[r2SCAN ΔSCF on r2SCAN+rVV10 geometries] hydroxylated monoclinic HfO2(-111), with 2.3 terminal OH and 2.3 bridging OH per nm², surface Hf atom (bonded to 6 O, and to C of the adsorbate; 1.9 Å below the adsorbate-free surface's top heavy atom) beside intact adsorbed GaEt3, coverage 0.76 per nm² (remark: its lab check passed, but had no case like this; less sure for a transition metal in a compound): core-level Hf 4f7/2 binding-energy shift (relative to the substrate's own line) = 0.14 eV, initial-state part of the Hf 4f7/2 shift (relative to the substrate's own line) = 0.14 eV, final-state (screening) part of the Hf 4f7/2 shift (relative to the substrate's own line) = 0.00 eV